Computed values

## non-crystalline In–Ga–Zn oxide with [In]:[Ga]:[Zn] = 3:1:2, O atom (bonded to 2 Ga and 1 Zn; to 1 In, 2 Ga and 1 Zn without the defect; 2.56 Å from the defect) at an O vacancy with one H 2.8 Å away (charge -1; as H on metal; the missing O was bonded to 1 In, 1 Ga and 2 Zn; the metals nearest to the vacant site are Ga at 1.5 Å, In at 1.8 Å, Zn at 2.7 Å, Zn at 2.9 Å and Zn at 3.0 Å)
HSE06 on r²SCAN geometries results
remark: such values missed their lab check; a learned potential made the glass; it may ionize in a larger cell; metals trap two of the electrons, and in HSE06 such forms are almost never as stable as charge +1
C_Q(¹⁷O): 4.62 MHz